- Mg14SiBi [Amm2, No. 38], Va_Mg× (site 6 of 7), 32-atom cell, from the pure elements: DFT-r2SCAN (remark: doubtful: it includes the strain energy of another functional's geometry) formation energy 0.25 eV
- TiNbAl6 [C2/m, No. 12], H_i×, 24-atom cell, from the pure elements: DFT (LDA) (remark: doubtful: it includes the strain energy of another functional's geometry) formation energy -0.15 eV
- ordered Sn0.25Ge0.75S [Pm, No. 6], Va_S× (site 2 of 4), 32-atom cell, from the pure elements: DFT (LDA) (remark: doubtful: it includes the strain energy of another functional's geometry) formation energy 2.71 eV
- InAlP2 [P-4m2], neutral In-on-P antisite, 32-atom cell, from the pure elements: PBE+D3(BJ) (remark: doubtful: it includes the strain energy of another functional's geometry) formation energy 3.45 eV
- Cd2Zn2S3Se [P3m1, No. 156], Va_Zn× (next to 3 S and 1 Se), 32-atom cell, from the pure elements: PET-OMAD-S (machine-learned potential) formation energy 3.25 eV
- LiGa [Fd-3m], neutral Li vacancy, 32-atom cell, Li-rich: MS2 (remark: doubtful) formation energy -0.01 eV
- FeB-type HfSi [Pnma, No. 62], Va_Si×, 32-atom cell, Hf-rich: DFT-PBE formation energy 0.90 eV
- Al6C3N2 [R-3m, No. 166], Va_Al× (next to 1 C and 3 N), 33-atom cell, from the pure elements: PET-OMat-S (machine-learned potential) formation energy 5.25 eV
- Zn2Sn3O8 [P63mc, No. 186], Va_O× (next to 3 Sn), 26-atom cell, from the pure elements: DFT-PBEsol formation energy 3.85 eV
- In3PAs2 [Imm2, No. 44], Va_In× (next to 3 As and 1 P), 30-atom cell, from the pure elements: DFT-r2SCAN formation energy 4.23 eV
- Zn4SnSiO8 [I-4, No. 82], Va_Zn×, 28-atom cell, from the pure elements: DFT-PBEsol formation energy 6.24 eV
- MgO [Pm-3n], neutral Mg interstitial, 24-atom cell, Mg-rich: PBEsol+D3(BJ) formation energy 1.43 eV